DFT results

HSE06-D3(BJ)//r²SCAN+rVV10 with a ωB97M-V cluster correction run on hydrogen-passivated (2×1) reconstruction of the silicon (001) surface, outside the reaction site, reaction GeH3CH3(g) → GeH2CH3* + H* (dissociative adsorption) at the two atoms of one dimer (bare Si and bare Si), surface cell area 2.36 nm² (remark: not checked against measurements) finished: adsorption energy before reaction (negative if bound) = -0.56 eV, reaction energy (from the separated reactants to the product) = -2.65 eV